{"formula": "wurtzite AlN", "sg": "P63mc", "xc": "r2SCAN", "remark": "doubtful: it includes the strain energy of another functional's geometry", "ΔE_f [eV atom⁻¹]": -1.61, "lab value": "formation enthalpy -76.1 kcal/mol (298 K, dissociation pressure)"}
{"formula": "Mg2Zn3S5", "sg": "Cm", "case": "neutral Zn vacancy (site 2 of 3), 30-atom cell", "xc": "PBEsol", "remark": "doubtful: the moment doesn't fit the electron count, so bands are partly filled on this k-mesh", "calculated max. energy gap near E_F [eV]": 2.082, "calculated ε(lowest unoccupied) − ε(highest occupied) [eV]": 0.000}
{"formula": "molybdenum", "case": "slab cut parallel to the (111) plane, about 10 Å thick, with Nb for the outermost Mo", "xc": "r2SCAN", "electronic DOS in a window of about ±0.2 eV centered on the Fermi energy [states/eV per atom]": 0.918}
{"formula": "α-alumina", "case": "silicon atom occupying an aluminum lattice site, 1 in 16", "xc": "PBE", "cell parameter a [Å]": 4.822, "cell length c [Å]": 13.24, "doped-site bond distance d_avg, averaged over the 6 nearest neighbours [Å]": 2.048, "change in average atomic volume [%]": 1.380}